{"compound": "Si dangling bond (backed by three O) with added SH near the interface of SiO2 on Si0.75Ge0.25(001) strained to Si", "system": "at a depth of 3.6 Å in amorphous SiO₂ from interface 2", "method": "HISS", "remark": "one site in one model; shallow levels aren't counted; a lower structure may be missing; its depth differs with its charge", "sole stable charge state within the Si₀.₇₅Ge₀.₂₅ band gap [e]": 0.00}